Calculated properties

| formula | space group | theory | net spin moment [μB/atom] |
|---|---|---|---|
| CeFe2Ni2Si | Cmmm | DFT-r2SCAN | 0.00 |